| formula | symmetry | system | functional | remark | harmonic scandium–oxygen stretch constant for the 3 closest oxygen atoms [eV/Å²] | Sc–O stretching force constant for the 4th to 6th nearest O atoms [eV/Å²] |
|---|---|---|---|---|---|---|
| α-Al2O3 | R-3c | Sc on Al's site, charge -1, 1 unpaired electron | PBEsol | sensitive to a small gap between the defect's levels | 8.6 | 4.7 |